According to r²SCAN, a Ga atom (bonded to 4 O; 3.51 Å from the defect) at an O vacancy with one H 2.3 Å away (charge -1; as H on metal; the missing O was bonded to 1 In and 3 Ga; the metals nearest to the vacant site are Ga at 1.6 Å, Ga at 1.7 Å, Ga at 2.3 Å, In at 2.7 Å and Ga at 3.3 Å) in amorphous indium gallium oxide with an atomic In:Ga ratio of 1:2 (remark: not checked against measurements; a learned potential made the glass; metals trap two of the electrons, and in HSE06 such forms are almost never as stable as charge +1; without the cell's charged background, about 0.2 eV higher per unit of positive charge; with the core hole its sign may differ) has an initial-state Ga 1s core-level binding energy shift relative to the Ga average in the defect-free film of -0.25 eV and a change in the atom's initial-state Ga 1s binding energy on introducing the defect of -0.17 eV.
At the r²SCAN level, a Ga atom (bonded to 4 O; 3.76 Å from the defect) at an O vacancy holding two H (charge +2; as one H on metal and a hydroxyl; the missing O was bonded to 3 Ga; nearest metals Ga at 1.9 Å, Ga at 1.9 Å, Ga at 3.1 Å, Ga at 3.8 Å and Ga at 3.9 Å) in amorphous indium gallium oxide with an atomic In:Ga ratio of 1:5 (remark: not checked against measurements; a learned potential made the glass; without the cell's charged background, about 0.2 eV higher per unit of positive charge; with the core hole its sign may differ) shows an initial-state Ga 1s core-level binding energy shift relative to the Ga average in the defect-free film of 0.60 eV and a change in the atom's initial-state Ga 1s binding energy on introducing the defect of 0.04 eV.
At the r²SCAN level, a Ga atom (bonded to 5 O; to 4 O without the defect; 3.35 Å from the defect) at interstitial H (charge -1; as H on metal; nearest metals In at 1.8 Å, Ga at 2.2 Å, Ga at 2.5 Å, Ga at 2.7 Å and In at 2.8 Å) in amorphous In-Ga-Zn oxide (In:Ga:Zn = 1:4:1) (remark: not checked against measurements; a learned potential made the glass; usually not the lowest form at this charge; includes a lasting rearrangement of the glass; without the cell's charged background, about 0.2 eV higher per unit of positive charge; with the core hole its sign may differ) shows an initial-state Ga 1s core-level binding energy shift relative to the Ga average in the defect-free film of -0.23 eV and a change in the atom's initial-state Ga 1s binding energy on introducing the defect of -0.44 eV.
At the r²SCAN level, a Ga atom (bonded to 4 O; 3.81 Å from the defect) at interstitial H (charge +1; as a hydroxyl; nearest metals Ga at 2.4 Å, Zn at 2.5 Å, Ga at 2.6 Å, Zn at 3.1 Å and Zn at 3.1 Å) in amorphous gallium zinc oxide with an atomic Ga:Zn ratio of 1:1 (remark: not checked against measurements; a learned potential made the glass; includes a lasting rearrangement of the glass; without the cell's charged background, about 0.2 eV higher per unit of positive charge; with the core hole its sign may differ) shows an initial-state Ga 1s core-level binding energy shift relative to the Ga average in the defect-free film of -0.14 eV and a change in the atom's initial-state Ga 1s binding energy on introducing the defect of -0.04 eV.